Simulation summary

According to LDA, Sn2S3Se [No. 8] (remark: doubtful) has a directional harmonic mean hole mass ⟨1/mh*⟩⁻¹ of 0.897 m_e.
At the r2SCAN+rVV10 level, a sulfur dopant on a selenium site in a sheet of Zr2HfSe6 (1/24 substitution) shows an E_vac − E_CBM of 5.13 eV.
According to PBE, a (001)-oriented ZrHfO4 surface [No. 4] (15.7 Å slab) has an ionization potential of 3.80 eV.
According to PBE, a (110)-oriented Zr2HfCN2 surface [No. 107] (6.9 Å slab) has a near-Fermi-level density of states (DOS, window half-width ≈ 0.2 eV) of 0.226 states/eV per atom.
According to PBEsol, the (11-20) surface of In2GaAs3 [P3m1] (8.4 Å film) has an ionization potential of 4.95 eV.
According to PBEsol, a sulfur dopant on a nitrogen site in Ga2NAs [No. 160] (14.3% S-doped) has a near-Fermi-level density of states (DOS, window half-width ≈ 0.4 eV) of 0.196 states/eV per atom.
At the PBE level, a (110)-oriented RuOsB4 surface [No. 25] (9.7 Å slab) shows a calculated band gap of 0.00 eV.
According to PBE, PdPTe [No. 8] has a near-Fermi-level density of states (DOS, window half-width ≈ 0.2 eV) of 0.422 states/eV per atom and an average vF of 7.581 10⁵ m/s.
At the PET-OMat-S (machine-learned potential) level, Bi4TeSe [No. 164] shows an E_f of -0.14 eV per atom.
At the r2SCAN level, a (101)-oriented AlTh2 surface [No. 140] (6.7 Å slab) shows a near-Fermi-level density of states (DOS, window half-width ≈ 0.2 eV) of 1.305 states/eV per atom.
At the MACE-MPA-0 (machine-learned potential) level, Ga2BiScO6 [No. 146] shows a cell volume per atom of 11.8 Å³/atom.
According to PET-OMat-S (machine-learned potential), neutral tungsten on the molybdenum site (next to 6 Se) in MoWS2Se2 [No. 156] (supercell size: 36 atoms, reference: pure elements) (remark: doubtful: it includes the strain energy of another functional's geometry) has an energy of formation of 0.42 eV.
At the PBEsol level, a (11-20)-oriented Zn2STe surface [No. 160] (4.0 Å slab) shows an ionization potential of 5.73 eV.
At the PBEsol level, a (11-20)-oriented CSi3 surface [No. 160] (5.1 Å slab) shows a surface formation energy of 1.18 J/m2.
According to PET-OMat-S (machine-learned potential), the (11-20) surface of InTiAs2 [P3m1] (6.3 Å film) has a surface formation energy of 0.39 J/m2.
At the PBEsol level, Al4MoTi [No. 12] shows an incompressibility of 133 GPa.